Simulation summary

- zinc-blende AsGa (space group No. 216), I on the As site (I_As), atoms exchanged with reservoirs of the pure elements: r²SCAN with HSE06 band edges (remark: not converged with the cell's size; not checked against measurements) formation energy with Fermi level in mid gap 1.82 eV, most stable charge with Fermi level in mid gap 2 e
- germanium (100)-(2×1) with a single chlorine on each dimer atom, etch step (*Ge)GeCl3 + *Ge-Cl → *Ge-*Ge + GeCl4(g), where the two that stay were already bonded before the step (GeCl4 leaving, with a neighbour's Cl; once the site has reacted with 2 HCl), 1.28 nm² surface cell: transition-state theory on HSE06-D3(BJ)//r²SCAN+rVV10 (remark: r2SCAN+rVV10 missed its lab check on barriers; includes the strain of a crowded layer) log10 of the rate constant of crossing the barrier in s⁻¹ (25 °C) -10.7, log10 of the rate constant of crossing the barrier in s⁻¹ (250 °C) -0.3, log10 of the rate constant of crossing the barrier in s⁻¹ (600 °C) 5.3